{"compound": "WMo", "space_group": "Cmmm, orthorhombic", "system": "(010) face, 8.9 Å thick film", "method": "DFT (PBE)", "vacuum work function [eV]": 4.74}
{"compound": "In3P2As", "space_group": "I4/mmm, tetragonal", "system": "(100) face, 3.9 Å thick film", "method": "DFT-LDA", "remark": "doubtful", "vacuum work function [eV]": 4.84}
{"compound": "CoAsP", "space_group": "P21, monoclinic", "system": "(100) face, 10.4 Å thick film", "method": "DFT (PBE)", "vacuum work function [eV]": 4.94}
{"compound": "TiGeSb", "system": "(100)-oriented film, approximately 7 Å thick", "method": "DFT (PBEsol)", "vacuum work function [eV]": 4.24}